| crystal | symmetry | system | functional | remark | result |
|---|---|---|---|---|---|
| the aqueous cleavage of the Ge-Si bond of Ge(OSiH3)3-SiH3 (a cluster model of SiGe under its native oxide) by HF2⁻ | - | 3 further explicit waters, etchant at 1 mol/L, associative path | LC-ωPBE-D3(BJ)/SMD//B3LYP-D4 | this method missed its lab check | ΔG of the reactant complex vs. separated reactants (25 °C) 28.7 kJ/mol; ΔG(separated reactants → TS1) for Ge-F formation with 2 H transfers at 25 °C 40.7 kJ/mol; relative Gibbs energy of intermediate 1 (adduct, 25 °C, separated reactants = 0) 29.5 kJ/mol; ΔG‡ of TS2 (Ge–F bond making with H transfer, 25 °C) measured from the separated reactants 82.7 kJ/mol; G_rel of intermediate 2 (adduct, 25 °C, reference: reactants at infinite separation) 76.9 kJ/mol; Gibbs energy ΔG at 25 °C of transition state 3 (germanium–silicon bond cleavage accompanied by hydrogen transfer) referenced to infinitely separated reactants 185.2 kJ/mol |
| surface reaction SiI2CH3* → SiICH3* + I* on the Si-terminated PtSi(011) surface (axes b < a < c) | - | - | harmonic transition-state theory on r2SCAN+rVV10//rev-vdW-DF2 | the same calculation in rev-vdW-DF2 missed its lab check on barriers; no saddle, as the path falls straight to the products | 200 °C forward rate constant, log10(k/s⁻¹) 9.9; 300 °C forward rate constant, log10(k/s⁻¹) 10.3; 400 °C forward rate constant, log10(k/s⁻¹) 10.6; log10 kb (s⁻¹ per site, unit coverages) at 300 °C 5.8 |
| bare Si(100) p(2×2) surface with tilted dimers | - | N atom (bonded to 2 C and Si, and to Si of the surface) of intact adsorbed SiMe3(NMe2), adsorbate coverage of 0.85 per nm² | PBEsol ΔSCF on r2SCAN+rVV10 geometries | not checked against measurements | N 1s core-electron binding energy (CEBE) relative to that of N with 2 C and one Si as bonded neighbours in the free Me3SiNMe2 molecule 1.56 eV |
| the gas-phase dissociative ionization e⁻ + BMeBr → BMe + Br⁺ + 2 e⁻ | - | - | B2GP-PLYP-D3(BJ)//ωB97X-D3(BJ) | not checked against measurements | thermodynamic threshold (T = 0 K) 15.02 eV |
| the gas-phase ion-pair formation e⁻ + AlH2(CF3) → AlH(CF3)⁺ (rearranged) + H⁻ + e⁻ | - | - | ωB97M-V//ωB97X-D3(BJ) | not checked against measurements | thermodynamic threshold (T = 0 K) 8.91 eV |
| Ru atom dissolved interstitially in amorphous SiOCN with 11% H content | - | Fermi energy at midgap | r2SCAN+rVV10 on r2SCAN geometries | not checked against measurements; the glass is a bond-switching model | minimum-energy charge state q 0.00 e |
| gas-phase DI channel e⁻ + POI → 2e⁻ + PO⁺ + I | - | - | B2GP-PLYP-D3(BJ)//ωB97X-D3(BJ) | not checked against measurements | thermodynamic threshold (T = 0 K) 10.67 eV |
| gaseous B(NMe2)2 | - | name: bis(dimethylamido)boron | binary-encounter-Bethe (BEB) theory on Hartree-Fock orbitals with an ωB97M-V threshold | not checked against measurements | Maxwellian-averaged ionization rate coefficient at an electron temperature of 2 eV 9.3e-16 m³/s; Maxwellian-averaged ionization rate coefficient at an electron temperature of 3 eV 4.8e-15 m³/s; Maxwellian-averaged ionization rate coefficient at an electron temperature of 5 eV 2.5e-14 m³/s; Maxwellian-averaged ionization rate coefficient at an electron temperature of 10 eV 1.2e-13 m³/s |
| a-Al2O3/a-InGa3Zn2O8 interface system | - | interface #1 | HSE06 hybrid DFT | one small model of the interface; this method missed its lab check | hole barrier from the VBM of amorphous InGa3Zn2O8 to the VBM of amorphous Al2O3 (valence band offset) -0.26 eV; conduction band step going from amorphous InGa3Zn2O8 up to amorphous Al2O3 2.84 eV |
| Si substituting for Cu at the metastable form of the coincidence interface of Al-terminated θ-CuAl2(001) with Ta-terminated WC-type TaN(0001) | - | area per solute 1.08 nm², supercell with 3:15 surface cells, rotation angle 15°, in-plane strains in TaN of 0.1% and -3.7% | RPBE | not checked against measurements; an idealized interface, with no sites tried inside the TaN; the clean interface may be only metastable | min E_seg vs. substitutional solute in bulk CuAl2 (E_seg < 0: segregation favored) -1.05 eV |
| the reaction MoCp2* → Mo(cyclo[CCHCHCHCH])(Cp)* + H* on Mo/N-terminated β-Mo2N(001) | - | - | RPBE//rev-vdW-DF2 | - | Ea from the adsorbed reactant 0.51 eV |
| titanium monosilicide | Pnma | carbon trapped by the titanium vacancy, C coordinated by 2 Si and 3 Ti, vacancy formation energy included, C from CH4 releasing H2, removed Ti referenced to elemental Ti | PBEsol on rescaled r2SCAN geometries | not checked against measurements | solution energy without ZPE correction 5.86 eV; impurity solution energy after r2SCAN zero-point correction 5.31 eV |